First-principles data

We ran GFN1-xTB (tight binding) on Ga6P2As3Sb (space group P-4m2) (+2% biaxial strain in the (001) plane) and found that its V/N is 24.7 Å³/atom.

We ran LDA on orthorhombic GeMgO₄Zn (space group Imma, orthorhombic) (remark: doubtful: it includes the strain energy of another functional's geometry) and found that its enthalpy of formation is -2.27 eV per atom.

We ran r²SCAN on rhombohedral F₆PbPt (space group R3̄, rhombohedral) (on the lattice of PdPbF6) and found that its ε(0) is 9.1.

When LuNiGa (space group P-6m2) (on the lattice of LaNiGa) is calculated with r²SCAN, the magnetic moment per atom is 0.00 μB per atom.

When orthorhombic HfMo₃Nb₂ (space group Cmmm, orthorhombic) (on the lattice of TaNb2Mo3) is calculated with HSEsol, the theoretical energy gap is 0.00 eV.

We ran r2SCAN+D3(BJ)-ATM on tetragonal Ca₂ClO₃Sc (space group P4/nmm, tetragonal) and found that its lowest q = 0 optical phonon frequency ν_opt (minus sign if imaginary) is -112.7 cm^-1, its direction-averaged optical dielectric constant is 3.654, its n_∞ (orientational average) is 1.912 and its refractive index difference n_e − n_o is -0.001.

When cubic barium iron tantalate (space group Fm3̄m, cubic) is calculated with rev-vdW-DF2 (remark: not the ground state), the highest spin magnetic moment among all atomic sites is 3.966 Bohr magnetons.

We ran HISS on tetragonal CN₂Nb₂Ti (space group I4/mmm, tetragonal) and found that its V/N is 10.4 Å³/atom.